Computed values

When a complex of an oxygen monovacancy and a nitrogen antisite on the oxygen site in orthorhombic Si2N2O (Cmc21, #36) (charge +2, spin 1/2, about Cs symmetry, nucleus: Si with 1 O at 1.62 Å and 3 N at 1.72 to 1.73 Å, 3.22 Å from the atom with the most spin, mean of 2 alike) is calculated with PBEsol on HSE06 geometries, the N↑ − N↓ in the atom's Voronoi cell is 0.000 electrons.